Formula, Space group, Functional, Elastic constant C44 [GPa], Poisson's ratio (Hill average), Longitudinal speed of sound in a polycrystal [km/s], Transverse speed of sound in a polycrystal [km/s], Elastic Debye temperature [K]
TiIrRhAl, Imm2, MACE-MPA-0 (machine-learned potential), 107.9, 0.322, 5.814, 2.981, 408.3